Simulation summary

V2Zr2C3 (C2/m, no. 12), compare: mixture
functional: PBEsol against the same mixture relaxed again
PBEsol energy relative to the mixture of competing phases: -8 meV atom⁻¹

CoLaSb2 (P4/nmm, no. 129), compare: mixture
functional: PBEsol against the same mixture relaxed again
PBEsol energy relative to the mixture of competing phases: 12 meV atom⁻¹

gamma′-Co3Ti, compare: mixture
functional: PBEsol against the same mixture relaxed again
PBEsol energy relative to the mixture of competing phases: -84 meV atom⁻¹

Sn6CoY2 (Cmmm, no. 65), compare: mixture
functional: PBEsol against the same mixture relaxed again
PBEsol energy relative to the mixture of competing phases: -29 meV atom⁻¹